{"formula": "ZrSe₃", "sg": "No. 11", "case": "biaxially strained by -3% in the (001) plane", "xc": "LDA", "density of states within about 0.2 eV of the Fermi level [states/eV per atom]": 0.147}
{"formula": "Hf₂CuC", "sg": "No. 194", "xc": "r2SCAN+SOC", "density of states within about 0.2 eV of the Fermi level [states/eV per atom]": 0.603}
{"formula": "TiIr₂", "sg": "No. 65", "xc": "PBEsol+SOC", "density of states within about 0.2 eV of the Fermi level [states/eV per atom]": 0.624}
{"formula": "purple plague (AuAl₂)", "case": "+2.4% biaxial (001) strain at constant perpendicular cell length", "xc": "r2SCAN", "density of states within about 0.2 eV of the Fermi level [states/eV per atom]": 0.301, "mean Fermi velocity [10⁵ m/s]": 11.10, "energy relative to the unstrained cell [meV/atom]": 15.62, "mean in-plane stress, positive in tension [GPa]": 5.429}
{"formula": "Ru₂PtNi", "sg": "No. 65", "xc": "AM05", "density of states within about 0.2 eV of the Fermi level [states/eV per atom]": 1.464, "mean Fermi velocity [10⁵ m/s]": 3.592}
{"formula": "tetragonal MoGe₂", "case": "+4.5% shear, axes [001] and [100]", "xc": "HSE06", "density of states within about 0.2 eV of the Fermi level [states/eV per atom]": 0.085, "energy relative to the unstrained cell [meV/atom]": 16.78, "shear stress [GPa]": 8.011}
{"formula": "PbGeSi₃", "sg": "No. 160", "case": "using the SnGeSi₃ cell parameters", "xc": "HSE06", "density of states within about 0.2 eV of the Fermi level [states/eV per atom]": 0.085}
{"formula": "ScNbP₂", "sg": "No. 160", "xc": "SCAN", "density of states within about 0.2 eV of the Fermi level [states/eV per atom]": 0.071}
{"formula": "Nb₂TiSiC₄", "sg": "No. 156", "case": "+4.5% shear, axes [11̄00] and [0001]", "xc": "LDA+SOC", "density of states within about 0.2 eV of the Fermi level [states/eV per atom]": 0.476}
{"formula": "AlGa3N3As", "sg": "Cm", "xc": "BEEF-vdW", "density of states within about 0.2 eV of the Fermi level [states/eV per atom]": 0.090}
{"formula": "W₂SnS₄Se₂", "sg": "No. 156", "xc": "HSE06", "density of states within about 0.2 eV of the Fermi level [states/eV per atom]": 0.151}
{"formula": "PbCoCu2O4", "sg": "P4/mmm", "xc": "r2SCAN", "density of states within about 0.2 eV of the Fermi level [states/eV per atom]": 0.379, "spin polarisation near the Fermi level [%]": -45.96, "elastic constant C11 [GPa]": 180.4, "elastic constant C12 [GPa]": 223.8, "elastic constant C13 [GPa]": 37.24, "elastic constant C33 [GPa]": 68.70}
{"formula": "WPtCu", "sg": "No. 129", "xc": "HISS+SOC", "density of states within about 0.2 eV of the Fermi level [states/eV per atom]": 0.290}
{"formula": "CdGa₃", "sg": "No. 123", "xc": "AM05", "density of states within about 0.2 eV of the Fermi level [states/eV per atom]": 0.373, "mean Fermi velocity [10⁵ m/s]": 13.28}
{"formula": "BaRuAs", "sg": "P4/nmm", "case": "-1% biaxial strain in the (001) plane", "xc": "PBEsol", "density of states within about 0.2 eV of the Fermi level [states/eV per atom]": 0.752, "energy relative to the unstrained cell [meV/atom]": 2.034, "mean in-plane stress, positive in tension [GPa]": -1.157}
{"formula": "Sc₂HfAlN", "sg": "No. 123", "case": "using the Sc₂TiAlN cell parameters", "xc": "LDA", "density of states within about 0.2 eV of the Fermi level [states/eV per atom]": 0.468}
{"formula": "TaRuNiCu", "sg": "No. 47", "case": "biaxially strained by -1.6% in the (001) plane", "xc": "r2SCAN", "density of states within about 0.2 eV of the Fermi level [states/eV per atom]": 0.179, "mean Fermi velocity [10⁵ m/s]": 4.276, "energy relative to the unstrained cell [meV/atom]": 9.469, "mean in-plane stress, positive in tension [GPa]": -7.447}
{"formula": "HfW₂Si₂C₅", "sg": "No. 160", "xc": "PBEsol", "remark": "doubtful: the average over energy may be far from the value at the Fermi level itself, and can even change the other way", "density of states within about 0.2 eV of the Fermi level [states/eV per atom]": 0.337}
{"formula": "MoGeC2", "sg": "P3m1", "case": "on the lattice of MoSiC2", "xc": "r2SCAN", "density of states within about 0.2 eV of the Fermi level [states/eV per atom]": 0.387}
{"formula": "CaIr2SiGe", "sg": "I4mm", "case": "+1% biaxial strain in the (100) plane", "xc": "r2SCAN", "density of states within about 0.2 eV of the Fermi level [states/eV per atom]": 0.254, "energy relative to the unstrained cell [meV/atom]": 2.729, "mean in-plane stress, positive in tension [GPa]": 2.490}
{"formula": "YHfGe", "sg": "P4/nmm", "xc": "r2SCAN", "density of states within about 0.2 eV of the Fermi level [states/eV per atom]": 0.657, "Drude plasma energy (mean over directions) [eV]": 2.869, "Drude plasma energy (in the basal plane) [eV]": 3.339, "Drude plasma energy (along c) [eV]": 1.551, "resistivity times mean free path, ρλ (mean over directions) [10⁻¹⁶ Ω m²]": 21.67, "resistivity times mean free path, ρλ (in the basal plane) [10⁻¹⁶ Ω m²]": 16.29}
{"formula": "Ti2NiSi", "sg": "P4/mmm", "case": "on the lattice of V2NiSi", "xc": "rev-vdW-DF2", "density of states within about 0.2 eV of the Fermi level [states/eV per atom]": 0.826, "mean Fermi velocity [10⁵ m/s]": 3.845, "largest spin moment on one atom [μB]": 0.000}
{"formula": "3R-NbS₂", "case": "biaxially strained by -1% in the (0001) plane", "xc": "LDA (VWN)", "density of states within about 0.2 eV of the Fermi level [states/eV per atom]": 0.902, "mean Fermi velocity [10⁵ m/s]": 2.360}
{"formula": "CoNiZn2", "sg": "P4/mmm", "xc": "r2SCAN+rVV10", "density of states within about 0.2 eV of the Fermi level [states/eV per atom]": 0.567, "mean Fermi velocity [10⁵ m/s]": 3.218}
{"formula": "Zr₂PdPt₃Al₂", "sg": "No. 156", "case": "using the Zr₂PdNi₃Al₂ cell parameters", "xc": "HSE06", "density of states within about 0.2 eV of the Fermi level [states/eV per atom]": 0.431}
{"formula": "GaSn₂", "sg": "No. 12", "xc": "LDA", "density of states within about 0.2 eV of the Fermi level [states/eV per atom]": 0.472, "mean Fermi velocity [10⁵ m/s]": 11.97}
{"formula": "ZrTiSe₄", "sg": "No. 10", "case": "under uniaxial strain of -3% in the [010] direction, other dimensions fixed", "xc": "mBEEF", "density of states within about 0.2 eV of the Fermi level [states/eV per atom]": 0.101}
{"formula": "NbIr", "sg": "P4/mmm", "xc": "vdW-DF3-opt1", "density of states within about 0.2 eV of the Fermi level [states/eV per atom]": 0.802, "mean Fermi velocity [10⁵ m/s]": 6.309}
{"formula": "Ti6Cd2Cu", "sg": "Fmmm", "xc": "HISS", "density of states within about 0.2 eV of the Fermi level [states/eV per atom]": 0.300}
{"formula": "Sr₂PdAl", "sg": "No. 160", "xc": "HSE06", "density of states within about 0.2 eV of the Fermi level [states/eV per atom]": 0.678, "mean Fermi velocity [10⁵ m/s]": 4.969}
{"formula": "TbRu₂B₂", "sg": "No. 139", "xc": "PBEsol+SOC", "density of states within about 0.2 eV of the Fermi level [states/eV per atom]": 1.687, "largest spin moment on one atom [μB]": 5.758, "largest orbital moment on one atom, in size [μB]": 1.476}
{"formula": "SrCaPt₃Zn", "sg": "No. 160", "xc": "LDA (VWN)", "density of states within about 0.2 eV of the Fermi level [states/eV per atom]": 0.297}